| Formula | Space group | Case | Method | Result |
|---|---|---|---|---|
| La3BiO7 | Cmcm | temperature: 900, bands: hse06, carriers: electrons, doping: 19 | AMSET without the carriers' screening of phonons (r2SCAN's bands fitted to HSE06's, with spin-orbit coupling) | Seebeck coefficient calculated with AMSET at 900 K and an electron concentration of 10¹⁹ cm⁻³ -376 uV/K; maximum n-type power factor at 900 K (AMSET) 1.6 μW/(cm K²); n-type PF_max at 900 K (AMSET, best axis) 2.1 μW/(cm K²); thermoelectric power factor (PF) anisotropy ratio, best/worst axis, with electron doping optimised for the best axis (AMSET, T = 900 K) 1.7; peak dimensionless figure of merit for electron carriers at 900 K with an assumed phonon thermal conductivity κph 0.13 |
| sulvanite NbCu₃Te₄ | - | temperature: 900, bands: hse06, carriers: electrons, doping: 19 | AMSET without the carriers' screening of phonons (r2SCAN's bands fitted to HSE06's, with spin-orbit coupling) | Seebeck coefficient calculated with AMSET at 900 K and an electron concentration of 10¹⁹ cm⁻³ -542 uV/K; maximum n-type power factor at 900 K (AMSET) 35.1 μW/(cm K²); n-type PF_max at 900 K (AMSET, best axis) 35.1 μW/(cm K²); thermoelectric power factor (PF) anisotropy ratio, best/worst axis, with electron doping optimised for the best axis (AMSET, T = 900 K) 1.0; peak dimensionless figure of merit for electron carriers at 900 K with an assumed phonon thermal conductivity κph 1.92 |
| Sn3GeSe4 | Pm | temperature: 900, bands: hse06, carriers: electrons, doping: 19 | AMSET without the carriers' screening of phonons (r2SCAN's bands fitted to HSE06's, with spin-orbit coupling) | Seebeck coefficient calculated with AMSET at 900 K and an electron concentration of 10¹⁹ cm⁻³ -392 uV/K; maximum n-type power factor at 900 K (AMSET) 39.9 μW/(cm K²); n-type PF_max at 900 K (AMSET, best axis) 70.7 μW/(cm K²); thermoelectric power factor (PF) anisotropy ratio, best/worst axis, with electron doping optimised for the best axis (AMSET, T = 900 K) 3.5; peak dimensionless figure of merit for electron carriers at 900 K with an assumed phonon thermal conductivity κph 1.31 |
| MgCuAgGeTe₄ | I4̄ | temperature: 900, bands: hse06, carriers: electrons, doping: 19 | AMSET without the carriers' screening of phonons (r2SCAN's bands fitted to HSE06's, with spin-orbit coupling) | Seebeck coefficient calculated with AMSET at 900 K and an electron concentration of 10¹⁹ cm⁻³ -369 uV/K; maximum n-type power factor at 900 K (AMSET) 14.2 μW/(cm K²); n-type PF_max at 900 K (AMSET, best axis) 16.7 μW/(cm K²); thermoelectric power factor (PF) anisotropy ratio, best/worst axis, with electron doping optimised for the best axis (AMSET, T = 900 K) 1.8; peak dimensionless figure of merit for electron carriers at 900 K with an assumed phonon thermal conductivity κph 0.97 |
| UPbK₂O₆ | Fm3̄m | temperature: 900, bands: hse06, carriers: electrons, doping: 19 | AMSET without the carriers' screening of phonons (r2SCAN's bands fitted to HSE06's, with spin-orbit coupling) | Seebeck coefficient calculated with AMSET at 900 K and an electron concentration of 10¹⁹ cm⁻³ -596 uV/K; maximum n-type power factor at 900 K (AMSET) 2.3 μW/(cm K²); n-type PF_max at 900 K (AMSET, best axis) 2.3 μW/(cm K²); thermoelectric power factor (PF) anisotropy ratio, best/worst axis, with electron doping optimised for the best axis (AMSET, T = 900 K) 1.0; peak dimensionless figure of merit for electron carriers at 900 K with an assumed phonon thermal conductivity κph 0.20 |
| Cu₃NaO₂ | Ibam | temperature: 900, bands: hse06, carriers: electrons, doping: 19 | AMSET without the carriers' screening of phonons (r2SCAN's bands fitted to HSE06's, with spin-orbit coupling) | Seebeck coefficient calculated with AMSET at 900 K and an electron concentration of 10¹⁹ cm⁻³ -497 uV/K; maximum n-type power factor at 900 K (AMSET) 10.1 μW/(cm K²); n-type PF_max at 900 K (AMSET, best axis) 12.8 μW/(cm K²); thermoelectric power factor (PF) anisotropy ratio, best/worst axis, with electron doping optimised for the best axis (AMSET, T = 900 K) 1.9; peak dimensionless figure of merit for electron carriers at 900 K with an assumed phonon thermal conductivity κph 0.55 |
| rhombohedral antimony telluride | - | - | AMSET without the carriers' screening of phonons (r2SCAN's bands fitted to HSE06's, with spin-orbit coupling) | Seebeck coefficient calculated with AMSET at 900 K and an electron concentration of 10¹⁹ cm⁻³ -133 uV/K; Fröhlich scattering rate for electrons in the pristine material at 900 K 69.0 per ps |
| HgAs₂ | P3̄m1 | - | AMSET without the carriers' screening of phonons (r2SCAN's bands fitted to HSE06's, with spin-orbit coupling) | Seebeck coefficient calculated with AMSET at 900 K and an electron concentration of 10¹⁹ cm⁻³ -418 uV/K |
| Se₂S | P2₁/c | temperature: 900, bands: hse06, carriers: electrons, doping: 19 | AMSET without the carriers' screening of phonons (r2SCAN's bands fitted to HSE06's, with spin-orbit coupling) | Seebeck coefficient calculated with AMSET at 900 K and an electron concentration of 10¹⁹ cm⁻³ -589 uV/K; maximum n-type power factor at 900 K (AMSET) 10.5 μW/(cm K²); n-type PF_max at 900 K (AMSET, best axis) 28.8 μW/(cm K²); thermoelectric power factor (PF) anisotropy ratio, best/worst axis, with electron doping optimised for the best axis (AMSET, T = 900 K) 31.2; peak dimensionless figure of merit for electron carriers at 900 K with an assumed phonon thermal conductivity κph 0.67 |
| BiZn₂Sb₃ | P2₁/c | - | AMSET without the carriers' screening of phonons (r2SCAN's bands fitted to HSE06's, with spin-orbit coupling) | Seebeck coefficient calculated with AMSET at 900 K and an electron concentration of 10¹⁹ cm⁻³ -372 uV/K; Fröhlich scattering rate for electrons in the pristine material at 900 K 33.9 per ps; relative contribution of polar optical phonons to electron scattering in the pure crystal at 900 K 82 %; electrical conductivity σ calculated with AMSET for 10¹⁹ cm⁻³ electron doping at 900 K 106 S/cm |
| MgTe | Fm-3m | temperature: 900, bands: hse06, carriers: electrons, doping: 19 | AMSET without the carriers' screening of phonons (r2SCAN's bands fitted to HSE06's, with spin-orbit coupling) | Seebeck coefficient calculated with AMSET at 900 K and an electron concentration of 10¹⁹ cm⁻³ -346 uV/K; maximum n-type power factor at 900 K (AMSET) 12.4 μW/(cm K²); n-type PF_max at 900 K (AMSET, best axis) 12.4 μW/(cm K²); thermoelectric power factor (PF) anisotropy ratio, best/worst axis, with electron doping optimised for the best axis (AMSET, T = 900 K) 1.0; peak dimensionless figure of merit for electron carriers at 900 K with an assumed phonon thermal conductivity κph 0.67 |